Relaxed structures from a DFT study of an O vacancy near the interface of Al2O3/SiO2 on Si(001)

They can include metastable forms and reference structures, such as a clean host or a free molecule. Learned potentials proposed many of the starting structures, and made any amorphous part.

A periodic cell (Al84H8O237Si236), relaxed in HSE06:
565
Lattice="10.8885 10.8885 0 -10.8885 10.8885 0 -0.3053 0.1939 35.7492" pbc="T T T"
Si -3.769 7.107 0.07
Si -3.754 17.903 0.111
Si 1.087 6.577 0.281
Si -4.136 12.199 0.261
Si 1.038 17.424 0.258
Si 9.247 9.344 0.377
Si -1.607 9.393 0.378
Si 6.636 12.028 0.427
Si -1.032 4.298 0.514
Si 4.347 9.944 0.547
Si -6.432 10.074 0.451
Si 3.632 14.449 0.532
Si -7.238 14.477 0.541
Si -8.849 12.714 0.604
Si 2.03 12.681 0.616
Si -1.071 15.167 0.569
Si 5.509 8.144 1.515
Si -5.364 8.236 1.477
Si -2.695 5.55 1.589
Si 2.715 5.453 1.615
Si 0.028 8.226 1.63
Si 2.708 16.339 1.58
Si 0.024 19.096 1.62
Si 0.18 2.74 1.743
Si -2.704 10.976 1.694
Si -5.371 13.641 1.702
Si 5.471 13.618 1.728
Si -2.67 16.442 1.682
Si 8.175 10.885 1.762
Si 0.192 13.627 1.758
Si 2.901 11.033 2.01
Si -7.936 11.061 1.955
Si 4.131 6.83 2.925
Si -6.752 6.866 2.862
Si -1.274 1.384 3.014
Si -4.032 4.169 2.97
Si -1.334 6.878 3.028
Si -9.454 9.576 2.991
Si -4.058 9.567 3.008
Si 1.401 9.565 3.047
Si -1.269 12.287 3.024
Si -4.032 15.06 3.012
Si 1.429 4.162 3.127
Si 6.81 9.495 3.053
Si 1.445 15.057 3.126
Si -1.31 17.783 3.075
Si -6.606 12.382 3.277
Si 4.257 12.358 3.305
Si -2.65 2.785 4.339
Si -5.407 5.531 4.321
Si -8.088 8.193 4.326
Si 0.015 5.507 4.419
Si -2.677 8.245 4.388
Si 2.792 8.186 4.357
Si -10.815 10.926 4.386
Si 0.05 10.93 4.415
Si -2.645 13.674 4.361
Si -5.408 16.402 4.372
Si 0.035 16.392 4.434
Si -2.675 19.113 4.437
Si -5.324 10.894 4.495
Si 5.557 10.872 4.508
Si -8.071 13.733 4.498
Si 2.809 13.731 4.512
Si -4.046 6.871 5.723
Si 1.421 6.851 5.746
Si 1.439 17.75 5.739
Si -1.324 4.124 5.766
Si -6.755 9.546 5.764
Si 4.127 9.539 5.788
Si -1.313 9.584 5.772
Si -9.463 12.307 5.757
Si -3.957 12.299 5.774
Si 1.415 12.31 5.773
Si 6.931 12.297 5.761
Si -1.316 15.015 5.78
Si -6.723 15.08 5.823
Si 4.176 15.095 5.799
Si -4.042 17.742 5.763
Si -1.296 20.481 5.768
Si 0.063 2.773 7.132
Si -2.689 5.508 7.101
Si -5.388 8.204 7.136
Si 0.064 8.216 7.104
Si -8.111 10.934 7.109
Si 2.771 10.936 7.12
Si -5.35 13.659 7.109
Si 0.061 13.663 7.149
Si 5.539 13.666 7.092
Si -2.68 16.386 7.126
Si 2.783 16.419 7.147
Si 0.074 19.106 7.101
Si 2.771 5.525 7.155
Si 5.5 8.2 7.155
Si -2.637 10.948 7.159
Si 8.26 10.955 7.151
Si 4.159 12.31 8.447
Si -1.276 1.409 8.509
Si 1.42 4.146 8.508
Si -4.036 4.151 8.469
Si -6.759 6.873 8.515
Si -1.301 6.858 8.465
Si 4.123 6.868 8.523
Si -9.462 9.568 8.468
Si -4.018 9.577 8.497
Si 1.42 9.566 8.472
Si 6.878 9.581 8.495
Si -6.731 12.301 8.452
Si -1.281 12.292 8.516
Si -4.036 15.031 8.484
Si 1.427 15.042 8.506
Si -1.292 17.75 8.47
Si -2.655 2.808 9.805
Si -5.417 5.483 9.849
Si -10.81 10.899 9.841
Si -5.418 10.921 9.838
Si 0.075 10.897 9.847
Si 5.473 10.927 9.831
Si -8.06 13.674 9.835
Si -2.656 13.688 9.815
Si 2.831 13.679 9.833
Si 0.055 5.528 9.867
Si -8.122 8.23 9.87
Si -2.64 8.213 9.857
Si 2.762 8.23 9.874
Si -5.419 16.369 9.855
Si 0.061 16.418 9.87
Si -2.635 19.104 9.858
Si -9.407 12.258 11.126
Si -4.05 12.333 11.113
Si 1.483 12.261 11.123
Si 6.84 12.338 11.106
Si -1.318 4.155 11.192
Si -4.047 6.846 11.171
Si -6.769 9.562 11.245
Si 4.121 9.566 11.241
Si -1.315 15.043 11.193
Si -4.046 17.736 11.17
Si 1.415 6.891 11.268
Si -1.244 9.531 11.253
Si -6.766 15.052 11.277
Si 4.124 15.056 11.275
Si 1.419 17.782 11.268
Si -1.24 20.423 11.251
Si 0.14 2.761 12.403
Si -2.668 10.988 12.409
Si 8.222 10.992 12.404
Si 0.142 13.649 12.405
Si 5.538 13.662 12.549
Si -2.724 5.502 12.553
Si -5.403 8.16 12.572
Si 5.486 8.162 12.57
Si -8.136 10.933 12.595
Si 2.754 10.936 12.592
Si -5.351 13.66 12.553
Si -2.723 16.39 12.553
Si 2.743 5.541 12.676
Si 0.102 8.197 12.743
Si 2.744 16.431 12.675
Si 0.105 19.088 12.743
Si -1.269 1.461 13.69
Si -4.009 9.637 13.741
Si 6.88 9.639 13.737
Si -1.269 12.349 13.692
Si 1.308 4.101 13.921
Si -6.75 12.322 13.867
Si 4.138 12.324 13.866
Si 1.31 14.99 13.921
Si -4.008 4.105 13.968
Si -1.363 6.747 13.998
Si -4.007 14.994 13.972
Si -1.363 17.636 13.995
Si -6.716 6.85 14.093
Si 4.174 6.85 14.092
Si -9.42 9.654 14.14
Si 1.467 9.655 14.134
Si -2.207 3.078 15.079
Si -2.48 8.519 15.079
Si -5.471 10.823 15.103
Si 5.418 10.824 15.1
Si -2.206 13.966 15.081
Si -2.48 19.408 15.076
Si -0.531 4.875 15.198
Si -0.313 10.85 15.213
Si 10.575 10.851 15.211
Si -7.956 13.853 15.171
Si 2.933 13.856 15.173
Si -0.53 15.765 15.197
Si -7.697 8.575 15.405
Si 3.19 8.578 15.398
O -1.26 9.541 15.362
Si -5.631 16.017 15.36
Si 5.258 16.018 15.355
O -1.26 20.43 15.36
O -6.496 9.649 15.597
O 4.393 9.649 15.594
O -6.854 14.973 15.59
O 4.037 14.973 15.594
H -4.827 11.43 16.294
H 6.063 11.429 16.292
O -2.578 13.13 16.465
O 8.306 13.13 16.461
H -0.139 5.195 16.599
O -3.135 8.335 16.571
O 7.754 8.335 16.567
O -8.545 13.272 16.579
O 2.34 13.278 16.582
H -0.138 16.086 16.598
O -0.446 0.673 16.686
O -0.443 11.56 16.688
O -5.111 5.388 16.876
O -5.117 16.265 16.885
O -8.027 8.217 16.986
O 2.854 8.221 16.977
Si -1.692 12.235 17.502
Si 9.193 12.237 17.498
Si -2.792 7.822 18.037
O -3.008 17.13 18.05
Si -2.793 18.71 18.033
O -3.006 6.242 18.055
O -7.066 10.412 18.233
O 3.812 10.415 18.231
Si -8.308 13.274 18.167
Si 2.577 13.28 18.17
Si -4.387 5.431 18.308
O -2.56 11.178 18.345
O 8.324 11.182 18.341
Si -4.385 16.315 18.314
Si -7.664 8.915 18.397
Si 3.222 8.914 18.388
O -1.068 2.443 18.512
O -6.74 12.899 18.543
O 4.144 12.901 18.544
O -1.067 13.327 18.52
O -1.306 8.046 18.638
O -1.309 18.93 18.638
O 2.31 3.834 18.858
O -9.26 12.185 18.878
O 1.625 12.191 18.881
O 2.308 14.729 18.863
O -3.967 4.022 18.982
O -3.954 14.911 18.99
O -3.801 8.663 19.111
O 7.087 8.662 19.107
O -9.059 9.047 19.235
O 1.83 9.04 19.232
Si -6.565 11.49 19.308
Si 4.317 11.49 19.306
O -6.705 8.219 19.432
O 4.19 8.214 19.411
O -5.173 6.169 19.463
O 5.721 6.164 19.474
Al -3.282 10.363 19.68
Al 7.601 10.364 19.674
O -5.058 11.126 19.88
O 5.823 11.122 19.875
Al -5.17 7.778 20.027
Al 5.719 7.778 20.024
Si -0.94 2.719 20.071
Si -0.937 13.602 20.078
O 0.103 3.913 20.293
Si -1.212 8.013 20.266
O 0.101 14.799 20.3
Si -1.217 18.906 20.266
Si 1.718 4.025 20.358
Si 1.716 14.917 20.364
Si -3.828 3.791 20.576
O -1.714 9.542 20.624
O 9.17 9.548 20.615
Al -9.356 11.903 20.571
Al 1.536 11.903 20.574
Si -3.817 14.681 20.585
O -2.35 3.1 20.748
O -7.406 11.582 20.743
O 3.481 11.582 20.744
O -0.348 1.327 20.813
Si 1.562 8.765 20.771
O -0.344 12.211 20.822
O -2.344 13.982 20.761
Si 1.558 19.662 20.774
O -1.97 6.797 20.919
O 0.263 7.873 20.871
O -1.971 17.694 20.932
O 0.26 18.769 20.869
O 2.175 5.401 20.971
O 2.164 16.295 20.98
O -4.978 13.692 21.058
O 5.902 13.688 21.051
O 2.14 2.655 21.249
O 2.142 13.546 21.25
O -3.092 11.351 21.283
O 7.789 11.356 21.273
Al 6.222 12.047 21.411
Al -4.658 12.051 21.416
O -9.511 10.265 21.499
O 1.379 10.257 21.497
Al 9.473 10.979 21.64
O -3.742 5.022 21.663
O -4.896 8.171 21.679
O 5.985 8.18 21.675
Al -1.408 10.972 21.651
O -3.725 15.911 21.674
O 2.547 8.142 21.916
O 2.533 19.037 21.929
Al -2.088 5.603 22.163
Al 2.878 6.376 22.182
Al -7.354 12.792 22.24
Al 3.533 12.797 22.245
Al -2.077 16.502 22.18
Al 2.855 17.269 22.198
O 4.499 5.813 22.542
O 4.479 16.715 22.551
O -5.759 12.014 22.787
O 5.128 12.016 22.789
O -1.034 4.497 22.903
O -1.019 15.406 22.928
Al -4.622 5.883 23.105
Al -8.557 9.908 23.07
Al 2.333 9.917 23.066
Al -4.61 16.764 23.115
Al -5.326 8.641 23.241
Al 5.554 8.635 23.242
O 9.964 10.882 23.249
O -0.912 10.879 23.262
O -8.301 11.691 23.388
O 2.578 11.697 23.385
O -2.829 6.396 23.571
O -6.871 9.513 23.597
O 4.015 9.518 23.595
O -7.547 14.029 23.557
O 3.336 14.03 23.563
O -2.825 17.283 23.592
O 2.332 5.82 23.785
O 2.315 16.702 23.802
Al 3.996 4.741 23.952
Al 3.981 15.634 23.959
O -4.505 9.999 24.112
O 6.382 9.988 24.111
O -5.021 15.375 24.113
O 5.849 15.386 24.108
Al -5.977 10.995 24.188
Al 4.917 10.994 24.189
O 0.488 2.437 24.27
O -5.066 7.273 24.272
O 5.816 7.266 24.275
O 0.484 13.336 24.271
Al -0.78 3.72 24.388
Al -0.784 14.613 24.41
Al -0.728 1.135 24.502
O -0.157 7.509 24.474
Al -0.726 12.033 24.508
Al -8.697 13.055 24.532
Al 2.186 13.056 24.539
O -0.156 18.38 24.512
O -9.243 9.399 24.623
O 1.643 9.41 24.616
Al 1.032 6.264 24.845
Al -1.887 7.188 24.801
Al -1.886 18.059 24.836
O -1.941 2.351 24.926
O -1.94 13.244 24.942
Al 1.024 17.129 24.884
O -2.06 8.929 25.032
O -2.061 19.8 25.055
Al -0.146 9.25 25.241
Al -0.143 20.118 25.265
O -0.063 4.952 25.424
O -0.08 15.826 25.476
Al -3.563 9.622 25.556
Al 7.32 9.607 25.556
O 4.084 4.692 25.728
Al -7.741 9.358 25.657
Al 3.142 9.369 25.654
O -11.031 11.011 25.745
O 4.065 15.569 25.736
O -6.74 10.941 25.768
O 4.142 10.947 25.765
O -0.13 11.036 25.758
Al 5.896 15.114 25.845
O -7.126 7.731 25.926
O 3.76 7.745 25.916
Al -4.973 15.111 25.852
Al -5.473 7.197 26
Al 5.405 7.188 26.006
O -5.11 13.18 26.013
O 5.755 13.184 26.009
Al 7.614 13.004 26.233
O -8.231 13.054 26.235
O 2.632 13.053 26.246
O -3.178 11.111 26.347
O 7.686 11.111 26.326
Al -3.252 13.004 26.271
O -3.313 3.909 26.413
O 1.493 6.529 26.532
O -2.051 6.729 26.52
O -3.299 14.796 26.451
O -4.65 8.661 26.63
O 6.232 8.653 26.637
O 1.49 17.395 26.569
O -2.033 17.601 26.561
O -4.617 5.844 26.722
O -4.607 16.733 26.728
Al -6.575 12.584 26.844
Al 4.292 12.585 26.847
O -0.156 9.036 27.041
O -0.158 19.929 27.073
Al 0.27 5.332 27.208
Al 3.308 4.677 27.271
Al -2.92 5.372 27.331
O -8.392 9.182 27.315
O 2.495 9.191 27.314
Al 3.288 15.557 27.28
Al 0.254 16.207 27.267
Al -2.921 16.257 27.376
Al 2.631 7.429 27.538
Al -10.733 10.971 27.484
Al 0.162 10.964 27.495
O 1.63 4.2 27.573
O 1.617 15.078 27.616
Al 2.637 18.309 27.554
O -0.073 2.044 27.716
Al -1.301 7.908 27.729
O -1.247 4.499 27.818
O -0.093 12.928 27.84
Al -1.298 18.797 27.767
Al 1.648 2.392 27.886
Al 1.632 13.279 27.942
O -1.25 15.363 27.923
O 3.894 6.185 27.974
O -2.793 12.765 28.019
O 8.094 12.779 27.974
O -6.717 14.19 28.013
O 4.139 14.174 28.026
O 3.887 17.053 27.995
Al -2.771 10.935 28.098
Al 8.102 10.952 28.073
O -9.132 11.442 28.068
O 1.759 11.442 28.085
O -2.718 8.862 28.26
O 8.168 8.881 28.257
Al -1.434 2.848 28.435
Al -4.497 8.731 28.441
Al 6.391 8.739 28.447
O -6.538 11.574 28.419
O 4.349 11.571 28.422
O -0.327 6.6 28.482
Al -7.862 10.331 28.485
Al 3.03 10.328 28.494
O -0.331 17.489 28.536
Al -1.464 13.718 28.58
O -1.112 10.76 28.725
O 9.753 10.827 28.72
O -6.261 9.004 28.883
O 4.625 9.006 28.894
O -4.237 10.679 29.013
O 6.654 10.697 29.014
O -2.813 5.739 29.338
O -4.86 7.113 29.441
O 2.307 7.226 29.412
O -2.822 16.655 29.353
O 2.301 18.105 29.422
O 6.026 7.122 29.462
O 2.247 2.709 29.689
Al -0.991 5.289 29.662
Al -6.779 6.686 29.713
Al 4.119 6.71 29.695
Si -5.435 11.558 29.718
Si 5.451 11.564 29.723
Al -1.022 16.171 29.724
O 2.233 13.593 29.756
Al -6.864 14.131 29.786
Al 4.009 14.125 29.798
O -1.528 3.542 30.052
O 0.797 4.829 30.245
O -8.068 9.858 30.192
O 2.818 9.866 30.205
O -5.543 13.064 30.235
O 5.335 13.067 30.242
O -1.634 14.458 30.198
O 0.759 15.698 30.283
O 4.1 5 30.441
Si -0.952 10.749 30.373
Si 9.923 10.74 30.366
Si -3.783 6.449 30.472
Si -6.589 9.21 30.509
Si 4.297 9.217 30.523
O 4.067 15.865 30.47
Si -3.789 17.345 30.498
Al 1.224 6.692 30.733
O -10.349 11.052 30.672
O 0.543 11.063 30.722
Al 1.201 17.572 30.73
O -1.246 20.095 30.726
O -1.256 9.242 30.805
O -1.98 11.847 30.841
Si 1.374 3.431 30.943
O -5.762 10.526 30.949
O 8.918 11.807 30.943
O -0.627 6.644 30.982
O 5.132 10.528 30.954
Si 1.338 14.31 31.003
O -0.647 17.524 31.037
O -6.566 7.794 31.178
O 4.313 7.797 31.184
O -3.026 7.597 31.312
O -3.048 18.502 31.342
Al -1.457 2.5 31.48
Al -9.199 10.133 31.493
Al 1.693 10.121 31.521
Si -1.484 7.89 31.61
Al -1.525 13.35 31.608
Si -1.498 18.797 31.617
O -4.336 5.572 31.722
O -4.281 16.411 31.734
O 0.26 2.671 31.752
O 0.206 13.559 31.803
O 2.703 3.599 31.927
O 1.19 8.434 31.94
Si 3.372 5.079 31.992
O 2.222 6.137 32.033
O 2.637 14.51 32.012
Si 3.342 15.971 32.023
O 2.215 17.055 32.031
O 1.18 19.356 31.956
O -2.583 2.894 32.669
O 2.607 10.94 32.714
O -8.323 10.999 32.674
O -2.558 13.317 32.976
O 4.457 5.331 33.123
O 4.439 16.225 33.145
O -1.039 8.005 33.162
O -1.059 18.982 33.162
Si -4.857 5.551 33.293
Si -4.83 16.298 33.295
Si 0.531 8.354 33.46
Si 0.522 19.279 33.473
O -4.394 14.894 33.917
O 0.658 9.877 33.983
O 0.69 20.778 34.048
Si -3.15 3.134 34.108
O -4.294 4.27 34.054
Si -8.851 10.823 34.162
Si 2.023 10.773 34.184
O -4.548 6.791 34.308
Si -3.288 13.768 34.312
O -4.459 17.462 34.376
O 1.184 7.363 34.544
O 1.134 18.234 34.532
O 7.048 12.742 34.814
O -9.293 12.207 34.861
O 1.582 12.158 34.881
H -7.225 14.913 34.867
H 3.67 14.854 34.86
O -1.936 3.651 35.029
O -7.765 9.933 34.979
H -1.388 10.309 34.953
H 9.447 10.275 34.955
O 3.031 9.84 35.05
O -2.137 14.5 35.187
O 7.884 8.409 35.55
O -2.972 8.466 35.542
O -5.596 11.277 35.565
O -0.365 16.458 35.633
O -0.311 5.615 35.663
O 5.19 11.146 35.708
